DFT results

- the reaction Al(CH3CH(CH2)CH3)2(N(CH3)2)* → Al(CH3CH(CH2)CH3)2* + N(CH3)2* on Al-terminated γ-TiAl(110): rev-vdW-DF2 Al-N bond length in the transition state (breaking bond) 3.20 Å, magnitude of the TS imaginary frequency with the slab atoms held fixed 54 cm-1, net Bader charge of the adsorbate at the transition state -1.29 e, ZPVE correction to the forward barrier height -0.06 eV
- Al(Me-amd)I* → AlI* + Me-amd* on the Al/Sc-terminated Al₃Sc(111) surface, Me-amd: N,N'-dimethylacetamidinate: rev-vdW-DF2 (remark: DFT didn't follow the whole path) Al-N bond length in the transition state (breaking bond) 1.98 Å, magnitude of the TS imaginary frequency with the slab atoms held fixed 132 cm-1, net Bader charge of the adsorbate at the transition state -0.76 e, ZPVE correction to the forward barrier height 0.01 eV
- splitting of the adsorbed amidinate complex Al(N(CH₃)₂)(Me-amd) into Al(Me-amd) and N(CH₃)₂ adsorbates on CoAl(110) terminated by aluminum and cobalt, Me-amd: N,N'-dimethylacetamidinate: rev-vdW-DF2 Al-N bond length in the transition state (breaking bond) 2.41 Å, magnitude of the TS imaginary frequency with the slab atoms held fixed 155 cm-1, net Bader charge of the adsorbate at the transition state 0.27 e, ZPVE correction to the forward barrier height -0.05 eV
- reaction Al(CH2CHCH2)(N(CH3)2)2* → Al(CH2CHCH2)(N(CH3)2)* + N(CH3)2* on Al/Rh-terminated RhAl(110): rev-vdW-DF2 Al-N bond length in the transition state (breaking bond) 3.28 Å, magnitude of the TS imaginary frequency with the slab atoms held fixed 126 cm-1, net Bader charge of the adsorbate at the transition state -0.19 e, ZPVE correction to the forward barrier height -0.07 eV
- the reaction Al(N(CH3)2)(Me-amd)* → Al(N(CH3)2)* + Me-amd* on Al-terminated RuAl(100), Me-amd: N,N'-dimethylacetamidinate: rev-vdW-DF2 Al-N bond length in the transition state (breaking bond) 3.47 Å, magnitude of the TS imaginary frequency with the slab atoms held fixed 53 cm-1, net Bader charge of the adsorbate at the transition state -1.59 e, ZPVE correction to the forward barrier height 0.03 eV
- reaction Al(N(CH3)2)(Me-amd)* → Al(Me-amd)* + N(CH3)2* on Al-terminated θ-CuAl2(001), Me-amd: N,N'-dimethylacetamidinate: rev-vdW-DF2 Al-N bond length in the transition state (breaking bond) 3.48 Å, magnitude of the TS imaginary frequency with the slab atoms held fixed 52 cm-1, net Bader charge of the adsorbate at the transition state -2.09 e, ZPVE correction to the forward barrier height -0.04 eV
- Al(N(CH₃)₂) dissociation to Al + N(CH₃)₂ (all species adsorbed on Mo(321)): rev-vdW-DF2 Al-N bond length in the transition state (breaking bond) 2.58 Å, magnitude of the TS imaginary frequency with the slab atoms held fixed 168 cm-1, net Bader charge of the adsorbate at the transition state 0.12 e, ZPVE correction to the forward barrier height -0.04 eV
- the reaction Al(N(CH3)2)3I* → Al(N(CH3)2)2I* + N(CH3)2* on Al-terminated Al3Ta(110): rev-vdW-DF2 (remark: the barrier may be too low, as DFT didn't follow the whole path) Al-N bond length in the transition state (breaking bond) 2.96 Å, magnitude of the TS imaginary frequency with the slab atoms held fixed 14 cm-1, net Bader charge of the adsorbate at the transition state -1.66 e, ZPVE correction to the forward barrier height -0.06 eV
- reaction Al(N(CH3)2)2(dmap)* → Al(N(CH3)2)(dmap)* + N(CH3)2* on Al/Ni-terminated NiAl(110), dmap: 1-dimethylamino-2-propoxide: rev-vdW-DF2 Al-N bond length in the transition state (breaking bond) 2.66 Å, magnitude of the TS imaginary frequency with the slab atoms held fixed 48 cm-1, net Bader charge of the adsorbate at the transition state -0.51 e, ZPVE correction to the forward barrier height 0.02 eV
- Me-amd loss from adsorbed Al(Me-amd)I2, giving AlI₂* + Me-amd*, on Al/Ir-terminated IrAl(110), Me-amd: N,N'-dimethylacetamidinate: rev-vdW-DF2 Al-N bond length in the transition state (breaking bond) 2.86 Å, magnitude of the TS imaginary frequency with the slab atoms held fixed 82 cm-1, net Bader charge of the adsorbate at the transition state 0.02 e, ZPVE correction to the forward barrier height -0.02 eV
- reaction AlH(iPr-amd)* → AlH* + iPr-amd* on Cu(111), iPr-amd: N,N'-diisopropylacetamidinate: rev-vdW-DF2 (remark: DFT didn't follow the whole path) Al-N bond length in the transition state (breaking bond) 3.53 Å, magnitude of the TS imaginary frequency with the slab atoms held fixed 37 cm-1, net Bader charge of the adsorbate at the transition state 0.42 e, ZPVE correction to the forward barrier height -0.04 eV
- dissociation step AlH₂(N(CH₃)₃)(ad) → AlH₂(ad) + N(CH₃)₃(ad) on the Al-terminated Al₃Ti(110) slab: rev-vdW-DF2 Al-N bond length in the transition state (breaking bond) 3.05 Å, magnitude of the TS imaginary frequency with the slab atoms held fixed 44 cm-1, net Bader charge of the adsorbate at the transition state -0.56 e, ZPVE correction to the forward barrier height -0.04 eV
- Al(N(CH₃)₃) dissociation to Al + N(CH₃)₃ (all species adsorbed on Ru(0001)): rev-vdW-DF2 Al-N bond length in the transition state (breaking bond) 3.32 Å, magnitude of the TS imaginary frequency with the slab atoms held fixed 79 cm-1, net Bader charge of the adsorbate at the transition state 1.05 e, ZPVE correction to the forward barrier height -0.08 eV